Simulation summary

r2SCAN+rVV10 gives a 6-layer stack of BN in Ab Ca Ab Bc Ab Bc stacking (sites lettered from the bottom, anions in capitals) (remark: not checked against measurements) a share of the valence band maximum on layer 6 from the bottom of 0.00 %, a conduction band minimum relative to the vacuum above (at M) of -1.099 eV, a share of the conduction band minimum on layer 1 from the bottom of 2 %, a share of the conduction band minimum on layer 2 from the bottom of 11 %, a share of the conduction band minimum on layer 3 from the bottom of 23 % and a share of the conduction band minimum on layer 4 from the bottom of 47 %.
r2SCAN+rVV10 predicts that 6L MoS2 (AbA/BcB/CaC/AbA/CaC/AbA) (sites lettered from the bottom, anions in capitals) (remark: not checked against measurements) has a share of the valence band maximum on layer 6 from the bottom of 5 %, a conduction band minimum relative to the vacuum above (at K) of -4.550 eV, a share of the conduction band minimum on layer 1 from the bottom of 100 %, a share of the conduction band minimum on layer 2 from the bottom of 0.00 %, a share of the conduction band minimum on layer 3 from the bottom of 0.00 % and a share of the conduction band minimum on layer 4 from the bottom of 0.00 %.